3-layer stack of α-In2Se3 (fourfold side down) in AbBcA CaAbC BcCaB stacking, stacking order: bottom → top, anions: uppercase by r2SCAN+rVV10 (remark: not checked against measurements; rough, as the gap is nearly or fully closed) → mean on-site electrostatic potential of layer 2 with respect to that of layer 1 (layers labeled from the bottom) -857.6 mV, Δn_e transferred upwards from layer 1 to layer 2 -11.66 ×10¹² cm⁻², mean on-site electrostatic potential of layer 3 with respect to that of layer 2 (layers labeled from the bottom) -830.9 mV, Δn_e transferred upwards from layer 2 to layer 3 -12.42 ×10¹² cm⁻²